At the HSE level, tetragonal ordered Mg₀.₂₅Cd₀.₂₅Zn₀.₅Se (space group I4̄2m, No. 121) shows a volume of 25.3 Å³ per atom. At the r²SCAN level, monoclinic Ga4 In2 O9 (space group C2/m, No. 12) (temperature: 300) shows a lattice thermal conductivity along c at 300 K by the Boltzmann equation in r2SCAN of 11.24 W/(m K). According to TASK, triclinic Ca5 Cr2 N7 (space group P1̄, No. 2) has a calculated excess of the least direct gap over the band gap in TASK of 0.02 eV. According to r²SCAN, monoclinic Ni1 S8 Ti4 (space group C2/m, No. 12) has a density of 3.67 g/cm³, an energy above competing phases of -2 meV/atom, a cohesive energy of 5.04 eV/atom and a states at Fermi level of 0.33 per eV per atom. According to r2SCAN+U, the (120) face of tetragonal iron oxyfluoride (space group P4₂/m, No. 84) has a surface energy of 0.60 J/m². At the r²SCAN level, the (112̄0) face of trigonal Cu1 Er1 Se2 (space group P3m1, No. 156) shows a surface energy of 0.68 J/m². According to r²SCAN, roquesite (copper indium sulfide) has an electronic permittivity by r2SCAN of 9.18. Measurements on it find an electronic permittivity of 6.3 (chalcopyrite, from refractive index squared). According to HSE, orthorhombic ordered MgTe₀.₇₅S₀.₂₅ (space group Pmm2, No. 25) has a formation energy of -1.14 eV per atom. At the r²SCAN level, rhombohedral Hf5 N5 Sc1 (space group R3m, No. 160) shows a bulk modulus of 238 GPa. According to HSE, MgSeO3 (space group Pnma) has a calculated band gap of 5.61 eV. According to r²SCAN, SrMnTeO6 (space group P312) (remark: without LO-TO splitting) has a highest zone-center phonon frequency of 699 cm⁻¹. At the r²SCAN level, orthorhombic Cr5 Si1 (space group Cmmm, No. 65) shows a density of 6.50 g/cm³, an energy above competing phases of 44 meV/atom, a cohesive energy of 3.75 eV/atom and a states at Fermi level of 0.78 per eV per atom.